Calculated properties

DFT (PBEsol) gives ordered HfSi₀.₅Ge₀.₅ in Pmmm a mass density of 10.75 g/cm3, a ⟨dNN⟩ of 2.708 Å, an a of 3.774 Å, a lattice parameter b of 3.885 Å, a cell parameter along the c axis of 4.823 Å and an avg. NN distance at the Hf site (12 neighbors) of 2.956 Å.
DFT (PBEsol) gives LaFe₄P₁₂ in Im-3 (+2.25% biaxial strain in the (001) plane) a mass density of 5.076 g/cm3, a ⟨dNN⟩ of 2.284 Å, a smallest first-neighbour distance of lanthanum of 2.955 Å, a longest La–neighbour distance in the first coordination sphere of 3.392 Å and a strain along the (001) plane normal of -0.997 %. In the lab, unstrained LaFe4P12 (Im-3) shows a density of 5.08 g/cm³ (X-ray density, X-ray diffraction).
DFT (PBEsol) predicts that SrGa₂ZrO₆ in R32 has a mass density of 6.209 g/cm3, a ⟨dNN⟩ of 2.012 Å, an a of 5.427 Å, a cell parameter along the c axis of 13.03 Å and an avg. NN distance at the Ga site (6 neighbors) of 1.980 Å.
DFT (PBE) predicts that VFeNiGe in F-43m (remark: doubtful) has a mass density of 8.126 g/cm3, a ⟨dNN⟩ of 2.509 Å, an a of 5.795 Å and an avg. NN distance at the Ni site (8 neighbors) of 2.509 Å.
DFT (PBEsol) predicts that CrMoO6 in P4/mmm has a mass density of 4.008 g/cm3, a ⟨dNN⟩ of 1.827 Å, an a of 3.708 Å, a cell parameter along the c axis of 7.353 Å and an avg. NN distance at the Cr site (6 neighbors) of 1.830 Å.
DFT (PBEsol) gives Ga₃BSb₄ in R3m a mass density of 5.684 g/cm3, a ⟨dNN⟩ of 2.502 Å, an a of 4.167 Å, a cell parameter along the c axis of 41.20 Å and an avg. NN distance at the B site (4 neighbors) of 2.442 Å.
DFT-LDA predicts that ordered Ga₀.₆Al₀.₄Sb₀.₆As₀.₄ in R3m has a mass density of 5.012 g/cm3, a ⟨dNN⟩ of 2.525 Å, an a of 4.179 Å, a cell parameter along the c axis of 51.15 Å and an avg. NN distance at the Sb site (4 neighbors) of 2.601 Å.
DFT (PBE) predicts that La₅Sb₃ in P6₃/mcm has a mass density of 6.646 g/cm3, a ⟨dNN⟩ of 3.263 Å, an a of 9.568 Å, a cell parameter along the c axis of 6.680 Å and an avg. NN distance at the Sb site (11 neighbors) of 3.520 Å. In experiments on La5Sb3 (P63/mcm), a = 9.42, c = 6.62 Å (D8_8).
DFT (PBEsol) gives InScGaAlS6 in R3 a mass density of 3.848 g/cm3, a ⟨dNN⟩ of 2.422 Å, an a of 6.266 Å, a cell parameter along the c axis of 17.09 Å and a mean radius of the first coordination shell around the sulfur site of 2.486 Å.
DFT (PBE) predicts that TiWC₂ in P4/mmm has a mass density of 10.37 g/cm3, a ⟨dNN⟩ of 2.160 Å, an a of 3.079 Å, a cell parameter along the c axis of 4.321 Å and an avg. NN distance at the W site (6 neighbors) of 2.172 Å.
r2SCAN meta-GGA gives ordered Ba₀.₅Ca₀.₅ZrO₃ in P4/mmm a mass density of 5.259 g/cm3, a ⟨dNN⟩ of 2.237 Å, an a of 4.160 Å, a cell parameter along the c axis of 8.316 Å and an avg. NN distance at the Ba site (12 neighbors) of 2.983 Å.
rVV10 gives mackinawite (iron(II) sulfide) a mass density of 4.456 g/cm3, a ⟨dNN⟩ of 2.183 Å, an a of 3.614 Å, a cell parameter along the c axis of 5.017 Å and an avg. NN distance at the S site (4 neighbors) of 2.183 Å. Experiment gives it a density of 4.3 g/cm³ (mackinawite, natural mineral, minor Ni, calculated from X-ray cell) and a = 3.675, c = 5.03 Å (mackinawite).
DFT-LDA gives tin dioxide in P3₁21 a mass density of 5.687 g/cm3, a ⟨dNN⟩ of 1.947 Å, an a of 5.013 Å, a cell parameter along the c axis of 6.066 Å and an avg. NN distance at the Sn site (4 neighbors) of 1.956 Å. Measurements on SnO2 (tetragonal, hexagonal or orthorhombic) find a density of 6.95 g/cm³.
DFT (PBEsol) gives SnTiO₂ in R-3m a mass density of 4.957 g/cm3, a ⟨dNN⟩ of 2.238 Å, an a of 3.005 Å, a cell parameter along the c axis of 25.52 Å and an avg. NN distance at the O site (3 neighbors) of 1.983 Å.
r2SCAN meta-GGA predicts that rocksalt zinc sulfide in Fm-3m has a mass density of 4.984 g/cm3, a ⟨dNN⟩ of 2.532 Å, an a of 5.064 Å and a shortest Zn–X distance (X any atom) of 2.532 Å. Experimentally, ZnS (wurtzite, P63mc) has a density of 4 g/cm³ (293 to 298 K).
PBE+D3(BJ) gives ordered ReS₁.₅Se₀.₅ in P3m1 a mass density of 8.706 g/cm3, a ⟨dNN⟩ of 2.414 Å, an a of 3.149 Å, a cell parameter along the c axis of 12.16 Å and an avg. NN distance at the Re site (6 neighbors) of 2.435 Å.